crystal, symmetry, functional, me* [m_0], expt.
wurtzite cadmium(II) sulfide, No. 186, rSCAN, 0.14, electron mass 0.21 m_e (hexagonal)